DFT results

We ran r2SCAN+rVV10 on vacancy-compensated Mn-doped HfO$_{2}$ (monoclinic, P21/c) with 9.38% Mn on cation sites and 4.69% vacancies on O sites (no applied stress, one SQS realization with cell contents Hf$_{29}$Mn$_{3}$O$_{61}$) and found that its effective coordination of Mn atoms is 5.7, its average length of bonds to Mn is 2.158 Å, its effective coordination of Hf atoms is 6.5, its average length of bonds to Hf is 2.116 Å, its effective coordination of O atoms is 3.4 and its average length of bonds to O is 2.120 Å. When tetragonal (P42/nmc) ZrO$_{2}$:Mn with Mn at a cation-site fraction of 6.25% and compensating V_O at an O-site fraction of 3.12% (no applied stress, one SQS realization with cell contents Zr$_{30}$Mn$_{2}$O$_{62}$) is calculated with r2SCAN+rVV10, the effective coordination of Mn atoms is 5.2, the average length of bonds to Mn is 2.142 Å, the effective coordination of Zr atoms is 6.7, the average length of bonds to Zr is 2.153 Å, the effective coordination of O atoms is 3.4 and the average length of bonds to O is 2.153 Å. We ran r2SCAN+rVV10 on antipolar orthorhombic (Pbca) ZrO2 with Mn on 3.12% of the cation sites and compensating vacancies on 1.56% of the O sites (stress-free, one quasi-random Zr31MnO63 cell) and found that its effective coordination of Mn atoms is 5.9, its average length of bonds to Mn is 2.186 Å, its effective coordination of Zr atoms is 6.7, its average length of bonds to Zr is 2.146 Å, its effective coordination of O atoms is 3.4 and its average length of bonds to O is 2.145 Å.